Simulation summary

formula; space group; case; theory; shortest B–N bond length at the defect [Å]
wurtzite GaN; P63mc; B on Ga's site next to Mg on Ga's site, charge -1, C1 symmetry; HSE06 at r²SCAN's lattice; 1.596